Sn(NMe2)4 adsorbed on amorphous SiO2 with 4.1 OH per nm², 0.69 intact molecules per nm²
functional: r²SCAN+rVV10
remark: this method missed its lab check; one small patch, and a learned potential made the glass; the surface is metastable, as it has a lower form; at best metastable, as a reacted form is lower in r2SCAN+rVV10
adsorption energy, defined as E(adsorbate/surface) − E(surface) − E(free adsorbate): -1.61 eV

reaction Al(C2H5)(acac)* → Al(C2H5)* + acac* on Al-terminated RuAl(100), acac: acetylacetonate
functional: r²SCAN+rVV10//rev-vdW-DF2
remark: this method puts whole depositions too far uphill
reaction energy E_rxn, non-interacting separate adsorbates: 2.37 eV

[WO₂(C₂H₄NO₂)(OH)(H₂O)](aq), octahedral, singlet, ligand bound by 1 O on N and 1 carbonyl O, protonated at amide N; ligand, in any protonation state: acetohydroxamate
functional: B3LYP-D4/C-PCM with 12 explicit outer waters
count of accepted hydrogen bonds from outer-sphere water: 5

gas-phase dissociative ionization e⁻ + Fe(dmbd)(CO)2 → Fe(dmbd)(CO)⁺ + CO + 2 e⁻, dmbd: 2,3-dimethylbutadiene
functional: ωB97M-V//ωB97X-D3(BJ)
remark: not checked against measurements; a ground state's spin is unsure
0 K thermochemical threshold energy: 7.23 eV

gaseous SiF3(hfac)⁺, doublet, rearranged, cation of: trifluoro(hexafluoroacetylacetonato)silane
functional: ωB97X-D3(BJ)
zero-point energy EZP: 2.085 eV

formation of MoOBr* and Br* from MoOBr₂* on the Mo/N-terminated β-Mo₂N(001) slab
functional: harmonic transition-state theory on RPBE//rev-vdW-DF2
log10 of the forward rate constant in s⁻¹ at 200 °C: 8.4
log10 of the forward rate constant in s⁻¹ at 300 °C: 9.2
log10 of the forward rate constant in s⁻¹ at 400 °C: 9.7
common logarithm of the rate constant of the back reaction in s⁻¹ per site, at 300 °C and unit coverages: 2.0

V_O + 2 Cl near the amorphous SiO₂/amorphous InGaZnO₄ interface, model 2, at a depth of 0.5 Å in amorphous InGaZnO₄ from interface 1
functional: r2SCAN meta-GGA
remark: one site in one model; includes a wider rearrangement of the stack; a lower structure may be missing; not checked against measurements
binding energy against dissociation into 2 free Cl atoms (positive = bound), at EF = EV of amorphous InGaZnO₄: 3.52 eV
Eb relative to 2 free Cl atoms (positive if bound), EF at midgap of a-InGaZnO₄: 5.03 eV
Eb relative to 2 free Cl atoms (positive if bound), EF at the CBM of a-InGaZnO₄: 6.54 eV

amorphous HfO₂ surface with an OH density of 6.7 nm⁻², WCl5 adsorbed, slab cell with a surface area of 1.19 nm²
functional: transition-state theory on optB88-vdW//r²SCAN+rVV10
remark: not checked against measurements; includes a rearrangement of the surface; one patch of a glass that a learned potential made
Arrhenius activation energy Ea,des for desorption of the intact molecule, T = 250 °C: 2.72 eV
log10 k_des (k_des in s⁻¹) for desorption of the intact molecule at 150 °C: -14.3
log10 k_des (k_des in s⁻¹) for desorption of the intact molecule at 250 °C: -8.1
log10 k_des (k_des in s⁻¹) for desorption of the intact molecule at 350 °C: -3.9
log10 k_des (k_des in s⁻¹) for desorption of the intact molecule at 450 °C: -0.9

As dangling bond (backed by one Al, one Ga and one In) with O in place of the As near the interface of Al2O3 on As-terminated In0.5Ga0.5As(001), site in In₀.₅Ga₀.₅As, distance to interface 2 = 0.8 Å, lower (001) face with As termination, next to Al₂O₃
functional: HSE06 hybrid DFT
remark: one site in one model; this method missed its lab check
E(0/-2) − EV, with EV of In₀.₅Ga₀.₅As: 0.31 eV

fluorine substituting for oxygen in amorphous indium gallium oxide with In:Ga = 1:2, in place of an O atom that had three Ga neighbors at 1.86, 1.87 and 2.06 Å, Fermi level at the bottom of the conduction band, with 1/2 F₂ and 1/2 O₂ as references
functional: HISS
remark: a learned potential made the glass; not checked against measurements; one site in one model; includes a lasting rearrangement of the glass
ΔEf (charge -1): 1.00 eV

the aqueous reaction CH3C(O)OOH + H14OSi9 (SMILES O[Si]12[SiH2][SiH]3[SiH2][SiH]([SiH2][SiH]1[SiH2]3)[SiH2]2) → CH3COOH + H14O2Si9 (SMILES O[Si]12O[SiH]3[SiH2][SiH]([SiH2][SiH]([SiH2]3)[SiH2]1)[SiH2]2), undissociated molecules at 1 mol/L in pure water, no explicit solvent
functional: DLPNO-CCSD(T)/CBS//B3LYP-D4 plus ωB97M-V/SMD solvation
remark: checked against only a few measurements
change in Gibbs energy on reaction at 25 °C: -512.5 kJ mol⁻¹

a-InGaZnO₄ (cooled at 3 K/ps) with interstitial O, at a site where it rests at charge 0 as a peroxide ion, with O bonded to Ga at 2.04 Å, Zn at 2.13 Å, In at 2.27 Å, and O bonded to In at 2.16 Å, In at 2.20 Å
functional: r2SCAN meta-GGA
remark: a learned potential made the glass; not checked against measurements, and a related check on crystals missed; a single hole may be bound too weakly; one site in one model; includes a lasting rearrangement of the glass
(−1/0) acceptor level below the conduction band: 0.41 eV
acceptor ionization energy (−1/0): 0.94 eV

pair of neutral Fe and Cu atoms in vacuum, lowest state found, head-on (180° c.m. scattering), c.m. energies
functional: scalar-relativistic CCSD(T)
remark: not checked against measurements
internuclear separation at closest approach for E = 1 eV: 1.798 Å
internuclear separation at closest approach for E = 3 eV: 1.656 Å
internuclear separation at closest approach for E = 10 eV: 1.434 Å
internuclear separation at closest approach for E = 30 eV: 1.202 Å
internuclear separation at closest approach for E = 300 eV: 0.727 Å
internuclear separation at closest approach for E = 1000 eV: 0.525 Å

GaAs (F-43m) with C on 3.7% of the Ga sites (8.1×10²⁰ cm⁻³), periodic array of neutral dopants, at the undoped r2SCAN lattice, no spin-orbit coupling
functional: HSE06 on r²SCAN geometries
remark: not checked against measurements; its carriers are neither clearly free nor bound
calculated average position of the impurity-derived gap band with respect to the valence band top: 1.05 eV
calculated E_min − E_VBM for the impurity band in the gap: 0.15 eV
calculated high-energy edge of the impurity band in the forbidden gap, measured from the top of the valence band: 1.53 eV
fractional occupancy f of the in-gap impurity band: 50 %
weight of the in-gap impurity states on the C site: 18 %
combined contribution of the sites adjacent to the C dopant to the in-gap defect band: 32 %

YAuIn (No. 189), relaxed using the r2SCAN functional
functional: r²SCAN + spin-orbit coupling
product of bulk resistivity and electron mean free path for current along a, with constant mean free path: 81.0 ×10⁻¹⁶ Ω m²
ρ₀λ product along c (constant mean free path approximation): 10.9 ×10⁻¹⁶ Ω m²
product of bulk resistivity and electron mean free path ρ0λ (constant λ, conductivity averaged over directions): 25.7 ×10⁻¹⁶ Ω m²

wurtzite GaN (P63mc), N on Ga's site, charge +1, C3v symmetry, local vibrational mode: the 3rd highest of 5, mostly of atoms other than the defect's N, in a phonon gap
functional: r2SCAN meta-GGA
normalised kinetic energy distribution (KED) weight in the mode for a neighbouring N atom 1.48 Å away from the defect's N: 0.32
normalised kinetic energy distribution (KED) weight in the mode for a neighbouring N atom 1.49 Å away from the defect's N: 0.32
normalised kinetic energy distribution (KED) weight in the mode for a neighbouring N atom 1.51 Å away from the defect's N: 0.31